- Sr2Pb (space group Pnma): HSE06 with spin-orbit coupling inversion energy by HSE06 (negative if inverted) 0.10 eV, band gap by HSE06 with spin-orbit coupling 0.10 eV, topological band gap by HSE06 0.00 eV
- titanium vanadium oxide TiV2O4 (space group Fd-3m), gap: HSE06, wavelength: 589, thickness: 30: r2SCAN+U calculated Kane energy of the transition across the least direct gap 0.01 eV
- NiCd intermetallic (space group P4/mmm), (100) surface plane, spin-paired calculation: r2SCAN surface energy 1.36 J/m2
- K3Bi3Ti4V2O18 (space group Pm): r2SCAN volume 13.1 Å³/atom
- WP6F18 (space group R-3): r2SCAN+rVV10 density 3.31 g/cm³, energy above competing phases -38 meV/atom, cohesive energy 4.36 eV/atom
- zinc platinum oxide ZnPt3O7 (space group Pnma): r2SCAN+U net magnetic moment 0.00 μB/atom
- Mo2GeSi (space group P-6m2): r2SCAN calculated band gap 0.00 eV
- Pb2TiO4 (space group P42/mbc): r2SCAN with independent particles and HSE06's gap Abbe number 11.5, spread of the onset of absorption between polarisations 0.00 eV, electronic permittivity by independent particles 5.65, limiting solar efficiency of a film 500 nm thick 4.2 %, absorption coefficient at 589 nm 0.00 per μm
- Ba4Mo6O19 (space group I23), (100) surface: r2SCAN surface energy 0.71 J/m2
- FePd2 (space group I4/mmm): r2SCAN volume 14.2 Å³/atom
- FeSb2 (iron diantimonide) (space group Pnnm), spin-paired calculation: r2SCAN density 8.36 g/cm³, cohesive energy 3.12 eV/atom; vs experiment: FeSb2 (loellingite, Pnnm): density 8.154 g/cm³ (298 K)
- Zr4O5N2 (space group Fmm2): r2SCAN volume 12.1 Å³/atom
- strontium hafnium vanadium oxide Sr3HfV2O9 (space group P-3m1), double counting: following, bands: r2scan, kelvin: 600: r2SCAN+DMFT at 600 K, paramagnetic, with an assumed rate for phonons (remark: with mostly assumed scattering) resistivity at 600 K by DMFT 261 μΩ cm
- magnesium titanium oxide Mg2TiO3 (space group P6_3/mmc), temperature: 300: r2SCAN lattice thermal conductivity along c at 300 K by the Boltzmann equation in r2SCAN 25.90 W/(m K), rise in the lattice thermal conductivity in r2SCAN at 300 K with one isotope of each element 19.2 %
- technetium nitride Tc3N (space group P-6m2): r2SCAN shear modulus 176 GPa, Young's modulus 452 GPa
- TaSbO5 (space group P-1): r2SCAN formation energy -2.27 eV/atom
- Li5Pd4Pt intermetallic (space group R-3m), spin-orbit: if heavy: the Boltzmann equation for a metal (r2SCAN, scaled by Ziman's formula, with PBEsol's spin-orbit correction) phonon-limited resistivity at 77 K by Ziman's formula 0.61 μΩ cm
- Bi2HfO4S (space group P2_1/c): r2SCAN+rVV10, without spin-orbit coupling, over all directions mean electron effective mass 0.28 m_e
- yttrium molybdenum oxide Y5Mo2O12 (space group C2): r2SCAN+U formation energy -3.35 eV/atom
- PbSnS2 (space group P21/m), temperature: 600, bands: hse06, carriers: electrons, doping: 19: AMSET without the carriers' screening of phonons (r2SCAN's bands fitted to HSE06's, with spin-orbit coupling) mobility of electrons at 600 K by AMSET 58 cm²/(V s), mobility of electrons at 600 K by AMSET along the second-best axis 61 cm²/(V s), share of polar phonons in the pure crystal's scattering of electrons at 600 K 97 %, rate at which polar phonons scatter electrons in the pure crystal at 600 K 107.2 per ps, mobility with 10¹⁹ electrons per cm³ at 600 K by AMSET 52 cm²/(V s), conductivity with 10¹⁹ electrons per cm³ at 600 K by AMSET 84 S/cm
- Ti2CuZn intermetallic (space group Fm-3m): r2SCAN largest atomic moment 0.62 μB, magnetisation 0.33 T, size of the spin polarisation at Fermi level 15 %, lead of parallel spins over the best other order 7 meV per magnetic atom
- CuAsTeSe (space group Pnma), temperature: 300: r2SCAN+rVV10 lattice thermal conductivity along c at 300 K by the Boltzmann equation in r2SCAN 0.87 W/(m K)
- NpTa3B4O16 (space group C222): r2SCAN shear modulus 144 GPa, Young's modulus 368 GPa
- Ca5Sm2Rh intermetallic (space group C2/m): r2SCAN, for the best-conducting or the mean polarisation energy of the lowest plasmon for the best-conducting or the mean polarisation 9.77 eV